DFT results

HISS run on In2Y2La2O (I4/mmm, no. 139) finished: c33 = 111.0 GPa, c44 = 34.01 GPa, polycrystalline Poisson's ratio ν (Hill average) = 0.225, aggregate compressional wave velocity VP = 4.505 km s⁻¹, transverse wave speed cT in a polycrystalline solid = 2.683 km s⁻¹, θD from elastic constants = 293.0 K
HSE06 run on Sr2Ca2SiGe (P-4m2, no. 115), at 1.5 GPa finished: ΔV/V = -3.956 %
PBEsol run on CuPtBa2 (P2_1/m, no. 11) finished: density of states N(E) averaged over approximately EF ± 0.2 eV = 0.621 states/eV per atom, Hill-averaged shear modulus GH = 15.44 GPa, E_Hill = 39.82 GPa, ΔE (vs. R3m phase) = 21.01 meV/atom, polycrystalline Poisson's ratio ν (Hill average) = 0.289, aggregate compressional wave velocity VP = 2.618 km s⁻¹
rev-vdW-DF2 run on InPTe (C2/m, no. 12) finished: average volume per atom = 28.5 Å³ per atom
rev-vdW-DF2 run on W2CrSe4Te2 (P3m1), +0.75% biaxial strain in the (0001) plane finished: calculated minimum direct energy gap = 0.643 eV
PET-OMat-S (machine-learned potential) run on PdNaSb (P6_3/mmc, no. 194) finished: formation energy from the elements = -0.39 eV atom⁻¹
PET-MAD-S 1.6 (machine-learned potential) run on SnGe8Si3 (P3m1, no. 156) finished: average volume per atom = 23.2 Å³ per atom
PBEsol run on Li2BaGeS4 (P-42_1m, no. 113) finished: mass density = 3.098 g cm⁻³, mean nearest-neighbour distance = 2.465 Å, unit cell dimension a = 5.887 Å, unit-cell edge length c = 10.89 Å; vs experiment: Li2BaGeS4 (tetragonal, I-42m): density = 3.303 g/cm³ (calculated from X-ray cell)